First-principles data

compound & symmetry & system & functional & remark & result \\
\hline
Rh3 Sn4(100) slab & C2/m & 18.8 Å slab & SCAN+rVV10 & - & density of states within about 0.2 eV of the Fermi level 0.446 states/eV per atom \\
Mo1 O7 Se1 Zn2 & P2_1 & N replacing O (site 6 of 7), substituted fraction x = 1/28 & DFT-HSE06 & - & lattice constant a 5.157 Å; lattice constant b 8.493 Å; lattice constant c 7.355 Å; mean distance from the doped site to its nearest neighbour 1.867 Å; change in volume per atom 0.381 % \\
Ba3 O9 Sb2 Y1 & P-3m1 & neutral vacancy on the Ba sublattice (site 1 of 2), 30-atom host supercell, chemical potentials taken from the elemental phases & DFT-r2SCAN & doubtful & defect formation energy 5.13 eV \\
InAlN2 & R3m & C substituting for N (next to 1 Al and 3 In), 1 in 16 & WC & doubtful: it includes the strain energy of another functional's geometry & substitution energy 3.83 eV \\
E-phase TiNiSi & - & neutral Ni-on-Si antisite, simulation box of 24 atoms & TM & - & density of states within about 0.4 eV of the Fermi level 0.689 states/eV per atom \\
Ta2 Ti1 W5 & I4/mmm & neutral vacancy on the Ti sublattice, simulation box of 32 atoms & r2SCAN+SOC & - & density of states within about 0.4 eV of the Fermi level 0.745 states/eV per atom \\
RuPtNi2Al2 & - & (110) film, about 8 Å thick, with Ag for the outermost Al & DFT-PBEsol & - & mean distance to the nearest neighbour 2.451 Å; height between the outermost atoms 6.732 Å; distance from a replaced site to the nearest atom of the rest of the film 2.499 Å \\
CdI2-type SiS2 & P-3m1 & - & M06-HF & - & computed widest gap near the Fermi level 6.739 eV; computed gap between filled and empty levels 6.739 eV \\
Pb3O4 & P42/mbc & Ge substituting for Pb (3-fold site), 1 in 12 & r2SCAN+rVV10 & - & substitution energy 0.13 eV \\
Ta5Mo3 & C2/m & - & EAM (force field) & without LO-TO splitting & top optical phonon 220 cm⁻¹ \\
Se4 Ti5 & I4/m & Sr replacing Ti (12-fold site), substituted fraction x = 1/15 & PET-OMat-S (machine-learned potential) & - & substitution energy 3.33 eV \\
Sc2S3 & P-3m1 & sheet, 2 layers & rMS-RPBEl & - & ionization potential 6.98 eV \\